1. Bi1 O4 S1 Se1 Y3 (Amm2): MACE-MPA-0 (machine-learned potential) highest zone-centre vibration of the computed cell 565.5 cm⁻¹
2. Pb2ZrTiO6 (Pmm2), neutral Zr-on-Pb antisite, 30-atom cell: PBE0 (remark: doubtful) net spin moment of the cell 2 μB
3. ordered Na₀.₅Li₀.₅GaTe₂ (I4̄), (100) surface plane, film 13.5 angstroms in thickness: HSE06@PBE electron affinity 3.5 eV
4. Co3 Fe1 Mn1 Ni3 (P4̄m2), Cu-for-Co substitution (CuCo) (next to 4 Co, 4 Fe and 4 Ni), doped with 16.7% copper: DFT-PBEsol lattice constant a 3.529 Å, lattice constant c 6.880 Å, mean distance from the doped site to its 12 nearest neighbours 2.466 Å, change in volume per atom 1.036 %
5. Ge1 Se1, Tl-for-Ge substitution (TlGe) in a sheet, doped with 25% thallium: DFT-PBE (remark: doubtful) work function 4.3 eV
6. PbSn3O8 (Cmmm): SevenNet-0 (machine-learned potential) lowest optical phonon at the zone centre (negative if imaginary) 89.02 cm⁻¹
7. ordered Mg₀.₇₅Zn₀.₂₅Te₀.₈₇₅Se₀.₁₂₅ (Imm2): DFT-PBEsol mean electron effective mass 0.27 m_e
8. stannite-type Cu₂HgSiTe₄: revTPSS calculated gap between filled and empty levels 0.144 eV
9. chalcostibite CuSbS₂, (010) surface plane, film 3.8 angstroms in thickness: PBE+D3 calculated band gap 0.8 eV; vs measured: bulk CuSbS2 (Pnma): band gap 1.5 eV (approximate)
10. Fe3Sn (Fm-3m), (110) surface, 4.2 Å film: DFT-PBEsol mean distance to the nearest neighbour 2.454 Å, distance between the film's outermost nuclei 2.896 Å, shortest distance between two atoms 2.369 Å
11. Cl3 Cs1 Ni1 (P6₃/mmc), Cu-for-Ni substitution (CuNi), doped with 12.5% copper: DFT-PBEsol (remark: doubtful) net spin moment of the cell 14.95 μB
12. Al1 Cd1 In1 Te4 (I4̄): PBE0 calculated band gap 2.5 eV